Simulation summary

Calculations on a-Al$_{0.54}$Ti$_{0.46}$O$_{1.73}$ with r²SCAN+rVV10 (remark: a learned potential made the glass) yield a vibrational specific heat (harmonic, T = 500 K) of 0.903 J/g·K and a vibrational specific heat (harmonic, T = 600 K) of 0.945 J/g·K. With r²SCAN+rVV10, we obtain for a-Ag$_{0.2}$Ga$_{0.19}$Ge$_{0.27}$Se$_{0.34}$ (remark: a learned potential made the glass) a vibrational specific heat (harmonic, T = 100 K) of 0.222 J/g·K, a vibrational specific heat (harmonic, T = 150 K) of 0.261 J/g·K, a vibrational specific heat (harmonic, T = 200 K) of 0.279 J/g·K, a vibrational specific heat (harmonic, T = 250 K) of 0.288 J/g·K, a vibrational specific heat (harmonic, T = 300 K) of 0.294 J/g·K and a vibrational specific heat (harmonic, T = 400 K) of 0.299 J/g·K. With r²SCAN, we obtain for Ta$_{0.71}$Ni$_{0.18}$Ti$_{0.11}$ amorphous alloy (remark: a learned potential made the glass) a vibrational specific heat (harmonic, T = 500 K) of 0.170 J/g·K and a vibrational specific heat (harmonic, T = 600 K) of 0.171 J/g·K. With r²SCAN+rVV10, we obtain for amorphous hafnium scandium aluminum oxynitride (Sc/(Hf+Sc+Al) = 0.18, Al/(Hf+Sc+Al) = 0.12, N/(N+O) = 0.5) (remark: a learned potential made the glass) a vibrational specific heat (harmonic, T = 100 K) of 0.120 J/g·K, a vibrational specific heat (harmonic, T = 150 K) of 0.179 J/g·K, a vibrational specific heat (harmonic, T = 200 K) of 0.227 J/g·K, a vibrational specific heat (harmonic, T = 250 K) of 0.263 J/g·K, a vibrational specific heat (harmonic, T = 300 K) of 0.290 J/g·K and a vibrational specific heat (harmonic, T = 400 K) of 0.325 J/g·K. Calculations on amorphous silicon-boron-carbon-hydrogen (8 at.% Si, 23 at.% B, 43 at.% C and 26 at.% H, ρ = 2.093 g/cm³) with r²SCAN+rVV10 (remark: a learned potential made the glass) yield a vibrational specific heat (harmonic, T = 100 K) of 0.189 J/g·K, a vibrational specific heat (harmonic, T = 150 K) of 0.376 J/g·K, a vibrational specific heat (harmonic, T = 200 K) of 0.578 J/g·K, a vibrational specific heat (harmonic, T = 250 K) of 0.779 J/g·K, a vibrational specific heat (harmonic, T = 300 K) of 0.967 J/g·K and a vibrational specific heat (harmonic, T = 400 K) of 1.28 J/g·K. With r²SCAN+rVV10, we obtain for amorphous Hf59Ti31Si10 oxide (remark: a learned potential made the glass) a vibrational specific heat (harmonic, T = 100 K) of 0.139 J/g·K, a vibrational specific heat (harmonic, T = 150 K) of 0.213 J/g·K, a vibrational specific heat (harmonic, T = 200 K) of 0.272 J/g·K, a vibrational specific heat (harmonic, T = 250 K) of 0.318 J/g·K, a vibrational specific heat (harmonic, T = 300 K) of 0.352 J/g·K and a vibrational specific heat (harmonic, T = 400 K) of 0.397 J/g·K. With r²SCAN, we obtain for amorphous Fe62B20Mo10W8 (remark: a learned potential made the glass) a vibrational specific heat (harmonic, T = 500 K) of 0.386 J/g·K and a vibrational specific heat (harmonic, T = 600 K) of 0.392 J/g·K. Calculations on Ni$_{0.73}$Si$_{0.27}$ amorphous alloy with r²SCAN (remark: a learned potential made the glass; some cells are partly ordered) yield a vibrational specific heat (harmonic, T = 100 K) of 0.238 J/g·K, a vibrational specific heat (harmonic, T = 150 K) of 0.334 J/g·K, a vibrational specific heat (harmonic, T = 200 K) of 0.389 J/g·K, a vibrational specific heat (harmonic, T = 250 K) of 0.421 J/g·K, a vibrational specific heat (harmonic, T = 300 K) of 0.441 J/g·K and a vibrational specific heat (harmonic, T = 400 K) of 0.463 J/g·K. With r²SCAN+rVV10, we obtain for a-Zn$_{0.56}$In$_{0.24}$Si$_{0.2}$O$_{1.32}$ (remark: a learned potential made the glass) a vibrational specific heat (harmonic, T = 100 K) of 0.220 J/g·K, a vibrational specific heat (harmonic, T = 150 K) of 0.313 J/g·K, a vibrational specific heat (harmonic, T = 200 K) of 0.383 J/g·K, a vibrational specific heat (harmonic, T = 250 K) of 0.437 J/g·K, a vibrational specific heat (harmonic, T = 300 K) of 0.477 J/g·K and a vibrational specific heat (harmonic, T = 400 K) of 0.530 J/g·K. With r²SCAN+rVV10, we obtain for amorphous Si94Zr6 oxynitride with 93% N (remark: a learned potential made the glass) a vibrational specific heat (harmonic, T = 500 K) of 0.891 J/g·K and a vibrational specific heat (harmonic, T = 600 K) of 0.956 J/g·K. With r²SCAN, we obtain for amorphous Zr50Pt35P15 (remark: a learned potential made the glass) a vibrational specific heat (harmonic, T = 100 K) of 0.143 J/g·K, a vibrational specific heat (harmonic, T = 150 K) of 0.173 J/g·K, a vibrational specific heat (harmonic, T = 200 K) of 0.187 J/g·K, a vibrational specific heat (harmonic, T = 250 K) of 0.195 J/g·K, a vibrational specific heat (harmonic, T = 300 K) of 0.199 J/g·K and a vibrational specific heat (harmonic, T = 400 K) of 0.204 J/g·K. Calculations on amorphous hafnium yttrium oxynitride (Y/(Hf+Y) = 0.22, N/(N+O) = 0.33) with r²SCAN+rVV10 (remark: a learned potential made the glass) yield a vibrational specific heat (harmonic, T = 100 K) of 0.120 J/g·K, a vibrational specific heat (harmonic, T = 150 K) of 0.175 J/g·K, a vibrational specific heat (harmonic, T = 200 K) of 0.218 J/g·K, a vibrational specific heat (harmonic, T = 250 K) of 0.250 J/g·K, a vibrational specific heat (harmonic, T = 300 K) of 0.273 J/g·K and a vibrational specific heat (harmonic, T = 400 K) of 0.303 J/g·K. Calculations on a-Zn$_{0.72}$Al$_{0.28}$O$_{1.14}$ with r²SCAN+rVV10 (remark: a learned potential made the glass) yield a vibrational specific heat (harmonic, T = 100 K) of 0.243 J/g·K, a vibrational specific heat (harmonic, T = 150 K) of 0.352 J/g·K, a vibrational specific heat (harmonic, T = 200 K) of 0.438 J/g·K, a vibrational specific heat (harmonic, T = 250 K) of 0.503 J/g·K, a vibrational specific heat (harmonic, T = 300 K) of 0.551 J/g·K and a vibrational specific heat (harmonic, T = 400 K) of 0.614 J/g·K. Calculations on amorphous zirconium yttrium hafnium oxynitride (Y/(Zr+Y+Hf) = 0.21, Hf/(Zr+Y+Hf) = 0.09, N/(N+O) = 0.08) with r²SCAN+rVV10 (remark: a learned potential made the glass) yield a vibrational specific heat (harmonic, T = 100 K) of 0.168 J/g·K, a vibrational specific heat (harmonic, T = 150 K) of 0.262 J/g·K, a vibrational specific heat (harmonic, T = 200 K) of 0.334 J/g·K, a vibrational specific heat (harmonic, T = 250 K) of 0.387 J/g·K, a vibrational specific heat (harmonic, T = 300 K) of 0.424 J/g·K and a vibrational specific heat (harmonic, T = 400 K) of 0.471 J/g·K. With r²SCAN+rVV10, we obtain for a-Hf$_{0.71}$Al$_{0.22}$Ti$_{0.07}$O$_{1.89}$ (remark: a learned potential made the glass) a vibrational specific heat (harmonic, T = 500 K) of 0.382 J/g·K and a vibrational specific heat (harmonic, T = 600 K) of 0.396 J/g·K. Calculations on amorphous boron-carbon-hydrogen (40 at.% B, 55 at.% C and 5 at.% H, ρ = 2.944 g/cm³) with r²SCAN+rVV10 (remark: a learned potential made the glass; the glass is under strong stress) yield a vibrational specific heat (harmonic, T = 500 K) of 1.43 J/g·K and a vibrational specific heat (harmonic, T = 600 K) of 1.62 J/g·K. With r²SCAN, we obtain for amorphous Zr62Si26Ti12 (remark: a learned potential made the glass) a vibrational specific heat (harmonic, T = 100 K) of 0.211 J/g·K, a vibrational specific heat (harmonic, T = 150 K) of 0.272 J/g·K, a vibrational specific heat (harmonic, T = 200 K) of 0.303 J/g·K, a vibrational specific heat (harmonic, T = 250 K) of 0.321 J/g·K, a vibrational specific heat (harmonic, T = 300 K) of 0.331 J/g·K and a vibrational specific heat (harmonic, T = 400 K) of 0.342 J/g·K. With r²SCAN, we obtain for amorphous Co59B26Y15 (remark: a learned potential made the glass) a vibrational specific heat (harmonic, T = 100 K) of 0.225 J/g·K, a vibrational specific heat (harmonic, T = 150 K) of 0.307 J/g·K, a vibrational specific heat (harmonic, T = 200 K) of 0.359 J/g·K, a vibrational specific heat (harmonic, T = 250 K) of 0.392 J/g·K, a vibrational specific heat (harmonic, T = 300 K) of 0.415 J/g·K and a vibrational specific heat (harmonic, T = 400 K) of 0.443 J/g·K. With r²SCAN, we obtain for amorphous Mg70Cu30 (remark: a learned potential made the glass) a vibrational specific heat (harmonic, T = 100 K) of 0.410 J/g·K, a vibrational specific heat (harmonic, T = 150 K) of 0.531 J/g·K, a vibrational specific heat (harmonic, T = 200 K) of 0.592 J/g·K, a vibrational specific heat (harmonic, T = 250 K) of 0.624 J/g·K, a vibrational specific heat (harmonic, T = 300 K) of 0.643 J/g·K and a vibrational specific heat (harmonic, T = 400 K) of 0.664 J/g·K. With r²SCAN+rVV10, we obtain for amorphous C70H30 at 1.951 g/cm³ (remark: a learned potential made the glass) a vibrational specific heat (harmonic, T = 500 K) of 1.53 J/g·K and a vibrational specific heat (harmonic, T = 600 K) of 1.75 J/g·K. With r²SCAN, we obtain for Fe$_{0.64}$W$_{0.08}$B$_{0.28}$ amorphous alloy (remark: a learned potential made the glass) a vibrational specific heat (harmonic, T = 500 K) of 0.434 J/g·K and a vibrational specific heat (harmonic, T = 600 K) of 0.443 J/g·K. Calculations on amorphous Si44Ge22S34 with r²SCAN+rVV10 (remark: a learned potential made the glass) yield a vibrational specific heat (harmonic, T = 500 K) of 0.597 J/g·K and a vibrational specific heat (harmonic, T = 600 K) of 0.608 J/g·K. With r²SCAN+rVV10, we obtain for a-Ge$_{0.12}$Sb$_{0.19}$Se$_{0.69}$ (remark: a learned potential made the glass) a vibrational specific heat (harmonic, T = 100 K) of 0.209 J/g·K, a vibrational specific heat (harmonic, T = 150 K) of 0.245 J/g·K, a vibrational specific heat (harmonic, T = 200 K) of 0.262 J/g·K, a vibrational specific heat (harmonic, T = 250 K) of 0.271 J/g·K, a vibrational specific heat (harmonic, T = 300 K) of 0.276 J/g·K and a vibrational specific heat (harmonic, T = 400 K) of 0.281 J/g·K. With r²SCAN+rVV10, we obtain for a-Si-C (5 at.% C, balance Si, ρ = 2.349 g/cm³) (remark: a learned potential made the glass) a vibrational specific heat (harmonic, T = 500 K) of 0.835 J/g·K and a vibrational specific heat (harmonic, T = 600 K) of 0.857 J/g·K. With r²SCAN+rVV10, we obtain for amorphous Hf57Si35Mg8 oxide (remark: a learned potential made the glass) a vibrational specific heat (harmonic, T = 500 K) of 0.431 J/g·K and a vibrational specific heat (harmonic, T = 600 K) of 0.451 J/g·K. With r²SCAN, we obtain for amorphous Zr78Nb22 (remark: a learned potential made the glass) a vibrational specific heat (harmonic, T = 500 K) of 0.269 J/g·K and a vibrational specific heat (harmonic, T = 600 K) of 0.270 J/g·K. Calculations on a-Al$_{0.59}$Y$_{0.29}$Hf$_{0.12}$O$_{1.56}$ with r²SCAN+rVV10 (remark: a learned potential made the glass) yield a vibrational specific heat (harmonic, T = 500 K) of 0.626 J/g·K and a vibrational specific heat (harmonic, T = 600 K) of 0.653 J/g·K. Calculations on amorphous Si50La31Zr19 oxynitride with 39% N with r²SCAN+rVV10 (remark: a learned potential made the glass) yield a vibrational specific heat (harmonic, T = 500 K) of 0.548 J/g·K and a vibrational specific heat (harmonic, T = 600 K) of 0.574 J/g·K. Calculations on Fe$_{0.3}$Ni$_{0.3}$Co$_{0.28}$Zr$_{0.12}$ amorphous alloy with r²SCAN (remark: a learned potential made the glass) yield a vibrational specific heat (harmonic, T = 100 K) of 0.235 J/g·K, a vibrational specific heat (harmonic, T = 150 K) of 0.309 J/g·K, a vibrational specific heat (harmonic, T = 200 K) of 0.345 J/g·K, a vibrational specific heat (harmonic, T = 250 K) of 0.364 J/g·K, a vibrational specific heat (harmonic, T = 300 K) of 0.376 J/g·K and a vibrational specific heat (harmonic, T = 400 K) of 0.387 J/g·K. With r²SCAN+rVV10, we obtain for amorphous aluminum hafnium silicon oxynitride (Hf/(Al+Hf+Si) = 0.32, Si/(Al+Hf+Si) = 0.16, N/(N+O) = 0.1) (remark: a learned potential made the glass) a vibrational specific heat (harmonic, T = 500 K) of 0.549 J/g·K and a vibrational specific heat (harmonic, T = 600 K) of 0.576 J/g·K. With r²SCAN+rVV10, we obtain for amorphous As44Si20Se36 (remark: a learned potential made the glass) a vibrational specific heat (harmonic, T = 500 K) of 0.359 J/g·K and a vibrational specific heat (harmonic, T = 600 K) of 0.363 J/g·K. Calculations on amorphous Si oxynitride with 13% N with r²SCAN+rVV10 (remark: a learned potential made the glass) yield a vibrational specific heat (harmonic, T = 100 K) of 0.240 J/g·K, a vibrational specific heat (harmonic, T = 150 K) of 0.391 J/g·K, a vibrational specific heat (harmonic, T = 200 K) of 0.521 J/g·K, a vibrational specific heat (harmonic, T = 250 K) of 0.631 J/g·K, a vibrational specific heat (harmonic, T = 300 K) of 0.725 J/g·K and a vibrational specific heat (harmonic, T = 400 K) of 0.869 J/g·K.